First-principles data

According to transition-state theory on rev-vdW-DF2//r2SCAN+rVV10, the reaction O-H* + HfCl4 → O-HfCl3* + HCl at a full inhibitor layer of dichlorodimethylsilane (bound by SiMe2Cl2 + H* → SiC2H6Cl* + HCl; 3.3 per nm²), less one molecule per cell, on amorphous HfO2 with 6.7 OH per nm² (1.19 nm² cell, gas at 10 Pa) (remark: not checked against measurements; one patch of a glass that a learned potential made; with estimated vibrations) has an Arrhenius activation energy of the reaction from the adsorbed state at 250 °C of 0.99 eV, a log10 of the rate constant from the adsorbed state in s⁻¹ at 250 °C of 3.5, a log10 of the back-reaction rate constant in s⁻¹ at 250 °C of 8.5 and a log10 of the reaction probability per impingement at T = 250 °C of -6.1.